Computed values

HfZr3O8 (R-3m) / GW (G0W0 from r²SCAN) / calculated lowest direct band-gap energy E<sub>dir</sub> 5.220 eV
C<sub>5</sub>H<sub>13</sub>Cl<sub>3</sub>N<sub>2</sub>Mg (P2<sub>1</sub>, no. 4) / r²SCAN+D3(BJ) (remark: doubtful) / direction-averaged hole mass m<sub>h</sub> (harmonic mean) 5.416 m0
Nb2Si3C5 (I-4m2) / PBEsol+DMFT / largest screened d-shell local moment in the paramagnetic phase 0.088 μB / largest instantaneous d-shell magnetic moment 1.619 μB / quasi-particle mass in units of the bare band mass 1.063
Sn<sub>3</sub>Si<sub>4</sub>Ge<sub>7</sub> (R3m, no. 160), R3m order with 29% unlike pairs / PET-OMat-S (machine-learned potential) (remark: without LO-TO splitting) / highest Γ-point phonon frequency 374 cm^-1
MnVO4 (Pmc21) / DFT (r2SCAN) / net magnetic moment μ 0.67 μ_B/atom
C<sub>4</sub>N<sub>5</sub>S<sub>3</sub> (P-1, no. 2), at 6 GPa / rVV10 / near-Fermi-level density of states (DOS, window half-width ≈ 0.4 eV) 0.142 states/eV per atom
Rb<sub>3</sub>ClBr<sub>2</sub> (P-3m1, no. 164), on the lattice of Cs3ClBr2 / MACE-MPA-0+D3(BJ) (machine-learned potential) / elastic stiffness constant C<sub>44</sub> 5.40 GPa / isotropic Poisson ratio (VRH) 0.188 / longitudinal sound velocity v<sub>l</sub> (polycrystalline) 2.216 km s⁻¹ / polycrystalline transverse sound velocity 1.374 km s⁻¹ / Debye temperature Θ<sub>D</sub> from the average sound velocity 126.6 K
KHgPS<sub>4</sub> (I-4, no. 82) / r²SCAN+rVV10 (remark: doubtful: it relaxed to a cell whose proportions differ from the given one's by over 8%) / calculated band gap E<sub>g</sub> 2.49 eV